Simulation summary

MVS predicts that NbIr3 in P63/mmc has a density of states within about 0.4 eV of the Fermi energy of 0.373 states/eV per atom.
vdW-DF predicts that trigonal HfRh2P2 in No. 164 has a theoretical energy band gap of 0.00 eV.
MACE-MPA-0 (machine-learned potential) gives tetragonal In3P2As in No. 119 a single-crystal elastic constant C44 of 35.62 GPa, a Poisson's ratio (Hill) of 0.320, a Vickers hardness HV from an empirical formula of 3.948 GPa, a speed of sound (longitudinal, polycrystalline) of 4.524 km s⁻¹, a shear sound speed (polycrystalline) of 2.328 km s⁻¹ and a θD^el of 256.8 K.
r2SCAN meta-GGA gives VCrB2 in C2/m (2 + 2 superlattice) a density of states within about 0.4 eV of the Fermi energy of 0.533 states/eV per atom.
DFT (PBEsol) predicts that tetragonal Hf4Au2AlIn in No. 129 (2 + 2 superlattice) has a density of states within about 0.4 eV of the Fermi energy of 0.804 states/eV per atom.
r2SCAN meta-GGA predicts that tetragonal NiCu3 in No. 139 has an E_f of 0.02 eV/atom.
r2SCAN+D3(BJ) gives CaLaCu2Si4 in Amm2 a theoretical energy band gap of 0.00 eV.
DFT (PBEsol) gives tetragonal Ca2Pd4SnGeSi2 in No. 99 (2 + 2 superlattice) a theoretical energy band gap of 0.00 eV.
DFT (PBEsol) predicts that orthorhombic Sc3Ru2Fe in No. 65 has an E_f of -0.35 eV/atom.
DFT (PBEsol) gives monoclinic K2NbCl2Br4 in No. 12 an E_f of -1.49 eV/atom.
r2SCAN+rVV10 predicts that trigonal MnSeS in No. 156 (1 + 1 superlattice) has a theoretical energy band gap of 0.00 eV.
HSE06 hybrid DFT predicts that rhombohedral Rb2ZrI3Br3 in No. 166 (2 + 2 superlattice) (remark: doubtful) has a harmonic mean of the directional hole effective masses of 0.950 m₀.
BEEF-vdW gives rhombohedral Sc4Os3Ru3Co2 in No. 166 (1 + 1 superlattice) a theoretical energy band gap of 0.00 eV.
rSCAN predicts that In2H2SeS in P-1 (2 + 2 superlattice) has a harmonic mean of the directional hole effective masses of 2.305 m₀.
rVV10 predicts that a sheet of ErHCl has a net spin moment of 0.88 μB per atom.
HSE06 hybrid DFT gives trigonal LiLaCu2P2 in No. 164 a density of states within about 0.4 eV of the Fermi energy of 0.047 states/eV per atom.
SevenNet-l3i5 (machine-learned potential) predicts that triclinic Ag2Au2SnGeO4 in No. 2 (2 + 2 superlattice) has an E_f of -0.53 eV/atom.
mBEEF predicts that tetragonal Ni2PdPtSi2 in No. 99 (1 + 1 superlattice) has a reflectivity at 589 nm of 51.10 %, an index of refraction at 589 nm of 3.167, an Im(ñ) at 589 nm of 2.923, an index of refraction at 193 nm of 1.920 and an Im(ñ) at 193 nm of 1.911.
DFT (PBEsol) gives tetragonal SrPt3B in No. 99 an E_f of -0.60 eV/atom.
MACE-MPA-0 (machine-learned potential) gives Sr3Ca3Sn2O in P3m1 (1 + 1 superlattice) a V/N of 29.4 Å³/atom.
DFT-LDA predicts that 3R-niobium diselenide (remark: doubtful: it includes the strain energy of another functional's geometry) has an E_f of -0.88 eV/atom.
HSE06 hybrid DFT gives Zn2STe in I-42d a V/N of 24.1 Å³/atom.
SevenNet-0 (machine-learned potential) predicts that hexagonal NbTaAl in No. 194 has a V/N of 17.3 Å³/atom.
WC gives ScGaInAlN4 in Pm (1 + 1 superlattice) (remark: doubtful: the cells may differ in a second way, such as a distortion that only some of them made, so their differences needn't come from the stated change) a threshold energy for strong absorption (10 per micrometer) of 3.242 eV.